Computed values

According to hybrid DFT (HSE06), zinc-blende germanium carbide (remark: doubtful: the pseudopotential, basis or grid may have caused an error) has a calculated minimum direct band gap of 5.234 eV.